Simulation summary

Crystal & Space group & Case & Functional & Remark & Result \\
\hline
monoclinic ZrO₂ & P2₁/c, no. 14 & W substitutional on Zr (W_Zr), net spin 1 μB at charge +1 and 2 μB at charge 0 & DD-r2SCAN & the host also self-traps holes; such barriers missed their lab check, and real ones can be far lower & hole capture barrier from Marcus theory (initial charge state 0) 1.93 eV \\
gaseous B(CF3)Cl2⁻ & - & doublet, anion of: dichloro(trifluoromethyl)borane & ωB97X-D3(BJ) & - & B partial atomic charge (Hirshfeld) -0.14 e; Hirshfeld charge q(CF₃) -0.35 e; Hirshfeld atomic charge of each Cl -0.25 e; net Hirshfeld spin population at the B site 0.64; Hirshfeld α − β electron population of the CF₃ ligand 0.14; Hirshfeld atomic spin population of each Cl 0.11 \\
bare Mo(110) versus amorphous HfO2 with 6.7 OH per nm² & - & initial uptake of MoO2Cl2 after the inhibitor (dimethylamino)trimethylsilane (100 Pa; a full layer wherever it stays), precursor at 10 Pa & transition-state theory on optB88-vdW//r2SCAN+rVV10 (no better than guessing on published processes) & r2SCAN+rVV10 missed its lab check on sticking probabilities; first steps on ideal surfaces, not a film's selectivity; one patch of a glass that a learned potential made; this approach missed its lab check on selectivity; uptake on Mo(110) may be too high & log10[uptake rate on Mo(110) / uptake rate on HfO₂] at 250 °C 2.3 \\
chlorinated m-HfO₂(1̄11) with 9.2 Cl/nm² & - & reaction HfI2* + Cl* + HI(g) → HfI3* + HCl(g) at a top Hf atom (originally bonded to 4 O and 3 Cl), 1.31 nm² cell & r2SCAN+rVV10 & not checked against measurements; includes the strain of a crowded layer; may include a rearrangement of the surface & energy of reaction for ligand uptake 0.12 eV \\
hexagonal CdS & P6₃mc, no. 186 & I1 stacking fault on (0001), under 3% compressive strain along the plane's normal, counting the work against that constant stress & r2SCAN & - & dilatation normal to the fault plane 0.006 Å; −eΔφ across the fault, going toward the cation face (φ = electrostatic potential) -0.056 eV \\
AuAl2 & Fm-3m & (100) surface, fluorite-type structure, 18.0 Å slab, relaxed in the 1×1 cell, cut between atomic planes 1.50 Å apart, with Al outermost on one side and Au on the other, on the side cut with Au outermost, for the outermost Au atom & r2SCAN & - & outward relaxation relative to the bulk-terminated position -0.20 Å; lateral displacement relative to the bulk-terminated position 0.00 Å; net Bader charge -1.84 e; d_min(Au-Al) 2.494 Å \\
cubic Al₃Sc & Pm3̄m, no. 221 & randomly placed Al atoms on Sc sites, 2.9 per 100 lattice sites, or 12% of the Sc sites, atoms at rest, averaged over directions & PBEsol + Kubo-Greenwood & not checked against measurements & residual (zero-temperature) resistivity 30.6 μΩ-cm; residual resistivity per unit defect concentration 11 μΩ cm per % of sites \\
the gas-phase dissociative electron attachment e⁻ + NiH2 → NiH + H⁻ & - & - & PBE0-D3(BJ)//ωB97X-D3(BJ) & not checked against measurements; a ground state's spin is unsure & thermochemical threshold Eth(0 K) 1.37 eV \\
amorphous InGaZnO₄ quenched at 3 K/ps & - & Ga atom (bonded to 4 O; 3.25 Å from the defect) at an O vacancy holding one H (charge +1; as H on metal; the missing O was bonded to 1 In and 2 Ga; nearest metals Ga at 1.5 Å, Ga at 2.0 Å, In at 2.5 Å, In at 3.2 Å and Ga at 3.6 Å) & r2SCAN & such values missed their lab check; a learned potential made the glass; includes a lasting rearrangement of the glass; the sign means little, as η is near 1 & C_Q(⁷¹Ga) 21.8 MHz; ηQ 0.95 \\
Al(CH3CH(CH3)O)(N(CH3)2)2 adsorbed on Al-terminated γ-TiAl(110) & - & - & r2SCAN+rVV10//rev-vdW-DF2 & the same calculation in rev-vdW-DF2 missed its lab check; the slab's lower magnetic state isn't used & energy of adsorption (negative = exothermic) -3.36 eV; formation energy relative to Al(s), CH₄(g), H₂O(g), NH₃(g) and H₂(g) 2.07 eV \\
bare C54-TiSi2(001) & - & C atom (bonded to 2 C and N) of intact adsorbed aniline, coverage 0.64 per nm² & r2SCAN on r2SCAN+rVV10 geometries & the thin slab distorts; the surface is metastable, as it has a lower form; a bond of the surface opens & Bader effective charge of carbon in the ground state 0.23 e; C Bader charge (core-hole state, incl. hole charge) -0.91 e; adsorbate Bader electron gain in the core-hole state (overstates charge transfer) 0.83 \\
SiHCl₃ on Rh(111) & - & - & rev-vdW-DF2 & this method missed its lab check; some starts fell apart, so it may be short-lived & energy of adsorption (negative = exothermic) -0.54 eV; ΔEf (vs. HCl(g), SiH₄(g), H₂(g)) -2.96 eV \\